Crystal	Space group	Functional	Result
AlCo4Fe	C2/m	r2SCAN+rVV10	E_form -0.20 eV per atom
Co3Sn4	C2/m	DFT (r2SCAN)	atomic volume 17.9 Å3/atom
Ti3GeC	Cmcm	DFT (PBEsol)	300 K nanowire resistivity for a square cross section 8 nm on a side 21.7 uOhm cm
Ru4Sc11	Fm-3m	DFT (r2SCAN)	ratio of the second-largest to the largest principal plasma energy 1; solar absorption efficiency of a flat surface 48 %; visible light transmission (VLT) at 200 nm film thickness 0.00 %; localised surface plasmon Q factor (−ε1/ε2) for 555 nm light 0.00; optical reflectivity at a wavelength of 555 nm 51 %; difference in reflectivity between polarization directions at a wavelength of 555 nm 0 points
As6Ca5Sn2	Pbam	r2SCAN+rVV10	bulk modulus 50 GPa
kesterite Cu2GeS4Zn	I-4	HSE06+D3	magnetic moment per atom 0.00 μB/atom
O10U2Y3	C2/m	DFT (r2SCAN)	E_form -3.76 eV per atom
La3RbSe4	P63/mmc	phonons alone in r2SCAN, at 300 K	electron mean free path λ at 300 K (r2SCAN) 4.3 nm
C3Ti4	C2/m	DFT (r2SCAN)	atomic volume 11.5 Å3/atom
ordered Mg0.125Cd0.875O	P3m1	DFT (r2SCAN)	calculated density 6.23 g/cm^3; energy relative to competing phases 89 meV atom⁻¹; cohesive energy Ec 3.38 eV per atom
CHfNZr	R3m	the Boltzmann equation for a metal (on r2SCAN's electron-phonon coupling, with PBEsol's spin-orbit correction)	electron mean free path λ at 300 K (r2SCAN, with any SOC correction) 9.1 nm; resistivity due to electron-phonon scattering at 300 K 12.04 uOhm cm; electrical resistivity of a square nanowire 8 nm wide at 300 K (r2SCAN, with any SOC correction) 25.9 uOhm cm; τ_Drude (300 K, r2SCAN, SOC-corrected where applicable) 9.1 fs; resistivity along the most resistive direction divided by that along the least resistive (r²SCAN, any spin-orbit correction included) 1.07; electrical resistivity due to phonon scattering at 300 K in the direction of highest conductivity (r²SCAN plus any spin-orbit coupling correction) 11.78 uOhm cm
NaGd4S5	Immm	Boltzmann equation in r2SCAN	ratio of coherence conductivity κc to total lattice thermal conductivity κL at 300 K (BTE with the r2SCAN functional) 0.50 %; average relative linewidth ⟨Γ/ω⟩ at 300 K from the r2SCAN phonon Boltzmann equation 0.64 %